| Compound | Space group | Theory | net magnetic moment μ [μB per atom] |
|---|---|---|---|
| Li5TaO5 | C2/m | r2SCANh | 0.00 |
| SrSbBr | P21/m | r2SCAN+rVV10 | 0.00 |